GGA-PBEsol predicts that a (0001)-oriented surface of Pd6Y2B [R-3m] (t_film = 13.9 Å) has a surface energy γ of 1.43 J m⁻².
GGA-PBEsol predicts that the (100) surface of Ti3Sn2N5 [C2/m] (5.0 Å film) has a surface energy γ of 0.22 J m⁻².
HSE predicts that Ru4OsCrV6 [Immm] has a volume of 12.9 Å³ per atom.
r²SCAN gives the point defect Pb_Al (site 2 of 2) in Al2SrTe4 [P4/nbm] (1-in-8 replacement) an energy of substitution of 1.49 eV.
BEEF-vdW predicts that Ag4TeSeS4 [Cm] (remark: doubtful: it includes the strain energy of another functional's geometry) has a ΔHf of 0.00 eV per atom.
r²SCAN predicts that Mg4Nb2O9 [P-3c1] (remark: doubtful) has an orientationally averaged effective hole mass (harmonic average) of 1.342 m_0.
HSE predicts that the point defect Ir_Zn in zincblende zinc(II) sulfide [F-43m] (1-in-16 replacement) (remark: doubtful: it includes the strain energy of another functional's geometry) has an energy of substitution of 3.34 eV.
GGA-PBEsol gives a (11-20)-oriented surface of Nb4GeC2Sb [P-6m2] (t_film = 8.2 Å) a surface energy γ of 2.33 J m⁻².